Calculated properties

formula; symmetry; system; method; remark; result
2H-AlN; -; defect pair of a Zr dopant on an Al site and an Al monovacancy, charge 0, spin 1, about Cs symmetry, nucleus: Al with 4 N at 1.87 to 1.89 Å, 1.87 Å from the atom with the most spin, mean of 2 alike, the lower in isotropic coupling's size of 2 such; PBEsol on HSE06 geometries; -; net spin on the atom (in its Voronoi cell) 0.002 electrons
α-GaN; -; defect pair of a Fe dopant on a Ga site and a P dopant on a N site, charge -1, spin 2, about Cs symmetry, nucleus: Fe with 3 N at 1.99 to 2.07 Å and 1 P at 2.25 Å, part of the defect and with the most spin; r2SCAN on HSE06 geometries; -; net spin on the atom (in its Voronoi cell) 3.417 electrons
4H-SiC; -; Ir interstitial defect, 4H polytype, charge +2, spin 1/2, about Cs symmetry, nucleus: Si with 4 C at 1.85 to 1.94 Å, 2.68 Å from the atom with the most spin; DD-PBE0 on HSE06 geometries; "this charge is never the stable one; sensitive to the k-mesh"; net spin on the atom (in its Voronoi cell) 0.007 electrons
zircon (ZrSiO₄); -; defect pair of a F dopant on an O site and a La dopant on a Zr site, charge +1, spin 1/2, about C1 symmetry, nucleus: Si with 4 O at 1.61 to 1.66 Å, 2.87 Å from the atom with the most spin; HSE06; the defect's images may have set the spin's place; "net spin on the atom (in its Voronoi cell) -0.004 electrons; net s spin on the atom (in its PAW sphere) -0.002 electrons; net p spin on the atom (in its PAW sphere) -0.003 electrons"
diamond-cubic Ge; Fd-3m; interstitial Fe, at the measured lattice, charge +1, spin 3/2, about C3v symmetry, nucleus: Ge with 4 Ge at 2.44 to 2.45 Å, 4.75 Å from the atom with the most spin, mean of 3 alike; r2SCAN on HSE06 geometries; -; net spin on the atom (in its Voronoi cell) 0.007 electrons
orthorhombic Si₂N₂O; Cmc2₁, orthorhombic; vanadium dopant on a Si site, charge -1, spin 1, about C1 symmetry, nucleus: Si with 1 O at 1.63 Å and 3 N at 1.67 to 1.74 Å, 3.02 Å from the atom with the most spin; r2SCAN on HSE06 geometries; -; net spin on the atom (in its Voronoi cell) 0.006 electrons
ordered Hf₀.₅Zr₀.₅O₂; Pc, monoclinic; defect pair of a La dopant on a Hf site and an O monovacancy, polar orthorhombic phase, Hf and Zr in alternate (001) planes, charge +2, spin 1/2, on the O site with 2 Hf and 1 Zr at a mean 2.11 Å, about C1 symmetry, nucleus: La with 8 O at 2.28 to 3.24 Å, part of the defect, 4.7 Å from the atom with the most spin; HSE06; the defect's images may have set the spin's place; "net spin on the atom (in its Voronoi cell) 0.010 electrons; net s spin on the atom (in its PAW sphere) 0.001 electrons; net p spin on the atom (in its PAW sphere) 0.007 electrons; net f spin on the atom (in its PAW sphere) 0.002 electrons"
rutile SnO₂; P4₂/mnm, tetragonal; Mo dopant on a Sn site, charge 0, spin 1, about C2h symmetry, nucleus: Sn with 6 O at 2.06 to 2.07 Å, 3.72 Å from the atom with the most spin, mean of 2 alike; HSE06; -; "net spin on the atom (in its Voronoi cell) 0.004 electrons; net s spin on the atom (in its PAW sphere) 0.004 electrons; net p spin on the atom (in its PAW sphere) 0.002 electrons; net d spin on the atom (in its PAW sphere) 0.001 electrons"
o-HfO₂; Pca2₁, orthorhombic; defect pair of an Al dopant on a Hf site and a Ta dopant on a Hf site, charge -1, spin 1/2, about C1 symmetry, nucleus: Hf with 7 O at 2.08 to 2.26 Å, 3.36 Å from the atom with the most spin; DD-PBE0 on HSE06 geometries; the electron may be partly the host's own; net spin on the atom (in its Voronoi cell) 0.007 electrons
diamond cubic Si; Fd-3m; Se on Si's site next to Sn on Si's site, charge +1, spin 1/2, about C3v symmetry, nucleus: Si with 4 Si at 2.35 to 2.36 Å, 5.81 Å from the atom with the most spin, mean of 3 alike; r2SCAN on HSE06 geometries; probably depends on the cell's size; net spin on the atom (in its Voronoi cell) 0.005 electrons
zinc blende InP; F-43m, cubic; defect pair of a Se dopant on a P site and a P monovacancy, charge +1, spin 1/2, about C1 symmetry, nucleus: P with 4 In at 2.54 to 2.57 Å, 6.46 Å from the atom with the most spin; HSE06; this charge is never the stable one; "net spin on the atom (in its Voronoi cell) 0.061 electrons; net s spin on the atom (in its PAW sphere) 0.007 electrons; net p spin on the atom (in its PAW sphere) 0.029 electrons; net d spin on the atom (in its PAW sphere) 0.001 electrons"
β-Si₃N₄; -; defect pair of a Ge dopant on a Si site and a Hf dopant on a Si site, charge -1, spin 1/2, about C1 symmetry, nucleus: Si with 4 N at 1.72 to 1.74 Å, 4.61 Å from the atom with the most spin; r2SCAN on HSE06 geometries; this charge is never the stable one; net spin on the atom (in its Voronoi cell) 0.021 electrons
monoclinic ZrO2; P21/c; Ta on Zr's site next to interstitial H, charge +1, spin 1/2, about C1 symmetry, nucleus: Ta with 7 O at 2.06 to 2.20 Å and 1 H at 2.36 Å, part of the defect and with the most spin; r2SCAN on HSE06 geometries; this charge is never the stable one; net spin on the atom (in its Voronoi cell) 0.608 electrons
zinc-blende GaAs; F-43m; Zn on Ga's site next to a vacancy of As, charge -1, spin 1/2, about Cs symmetry, nucleus: Ga with 3 As at 2.49 Å, with the most spin; DD-PBE0 on HSE06 geometries; this charge is never the stable one; net spin on the atom (in its Voronoi cell) 0.365 electrons
zircon-type HfSiO₄; -; Fe dopant on a Hf site, charge +1, spin 7/2, about C1 symmetry, nucleus: Fe with 6 O at 1.98 to 2.18 Å, part of the defect and with the most spin; PBEsol on HSE06 geometries; not a gapped ground state in this method; net spin on the atom (in its Voronoi cell) 4.104 electrons
zinc blende GaP; F-43m, cubic; Ga antisite on the P site, charge 0, spin 1, about C3v symmetry, nucleus: Ga with 4 P at 2.35 to 2.36 Å, 6.05 Å from the atom with the most spin, mean of 3 alike; HSE06; the ground state is unsure; "net spin on the atom (in its Voronoi cell) 0.009 electrons; net s spin on the atom (in its PAW sphere) 0.002 electrons; net p spin on the atom (in its PAW sphere) 0.007 electrons; net d spin on the atom (in its PAW sphere) 0.002 electrons"
rock salt MgO; -; defect pair of a F dopant on an O site and a Sc dopant on a Mg site, charge 0, spin 1, about Cs symmetry, nucleus: Sc with 5 O at 2.19 to 2.26 Å and 1 F at 2.34 Å, part of the defect and with the most spin; r2SCAN on HSE06 geometries; the ground state is unsure; net spin on the atom (in its Voronoi cell) 0.945 electrons
beta-Ga₂O₃; C2/m, monoclinic; defect pair of a Ge dopant on a Ga site and a Zn dopant on a Ga site, charge +1, spin 1/2, on the Ga site with 4 O at a mean 1.84 Å and the Ga site with 4 O at a mean 1.84 Å, about C1 symmetry, nucleus: Ga with 4 O at 1.82 to 1.87 Å, 3.23 Å from the atom with the most spin; r2SCAN on HSE06 geometries; -; net spin on the atom (in its Voronoi cell) -0.003 electrons
rutile TiO2; P42/mnm; Pd on Ti's site, charge +2, spin 1, about Cs symmetry, nucleus: Ti with 6 O at 1.81 to 2.14 Å, 2.14 Å from the atom with the most spin; DD-PBE0 on HSE06 geometries; a lower, rearranged state exists; net spin on the atom (in its Voronoi cell) -0.033 electrons
hexagonal La₂O₃; -; Cu dopant on a La site, charge +1, spin 1/2, about C1 symmetry, nucleus: La with 7 O at 2.33 to 2.78 Å, 2.78 Å from the atom with the most spin; r2SCAN on HSE06 geometries; a lower, rearranged state exists; net spin on the atom (in its Voronoi cell) -0.006 electrons
zinc blende Si₀.₅Ge₀.₅; -; defect pair of a P dopant on a Ge site and a P dopant on a Si site, an ordered alloy, charge +1, spin 1/2, about C3v symmetry, nucleus: Si with 1 P at 2.30 Å and 3 Ge at 2.40 to 2.42 Å, 4.03 Å from the atom with the most spin, mean of 3 alike; r2SCAN on HSE06 geometries; -; net spin on the atom (in its Voronoi cell) 0.016 electrons